Simulation summary

formula; system; theory; remark; result
CH3CHCHCH2* on Ir(111); -; rev-vdW-DF2; -; "sum of net atomic Bader charges over the adsorbate -0.02 e; ΔΦ upon adsorption (1 adsorbate per 1.03 nm²) -0.91 eV; wavenumber of the stiffest harmonic adsorbate mode 3044 1/cm"
ethyl mercaptan adsorbed on a bare RuO2(110) surface; coverage 0.85 per nm², intact; r2SCAN+rVV10; "the slab's magnetism is unchecked; the slab's magnetism is probably much exaggerated; at best metastable, as a reacted form is lower in r2SCAN+rVV10"; "adsorbate charge state from Bader charge analysis (net charge, electron gain negative) 0.27 e; work function change upon adsorption -0.89 eV; adsorbate spin magnetic moment from Hirshfeld partitioning (absolute value) 0.00 Bohr magnetons"